the transition state of the gas-phase ligand exchange NbBr5 + SiCl4 → NbBr4Cl + SiBrCl3, singlet path
functional: ωB97X-D3(BJ)
breaking niobium–bromine bond distance: 2.66 Å
bond order (Mayer) of the Nb–Br bond undergoing cleavage: 0.67
breaking silicon–chlorine bond distance: 2.29 Å
bond order (Mayer) of the Si–Cl bond undergoing cleavage: 0.72
d(Nb–Cl) of the forming bond: 2.56 Å
Mayer bond order between the bond-forming Nb and Cl atoms: 0.61